## B4As3P in P-43m
r2SCAN meta-GGA results
lattice parameter a: 4.722 Å
D_calc: 4.716 g/cm³
⟨dNN⟩: 2.018 Å

## Mg5Zr3 in I4/mmm, (001) in-plane biaxial strain of -4.5%, no out-of-plane cell relaxation
r2SCAN meta-GGA results
⟨dNN⟩: 2.941 Å
shortest center-to-vertex distance in the Zr coordination polyhedron: 2.933 Å
longest Zr bond length in the first coordination shell: 3.340 Å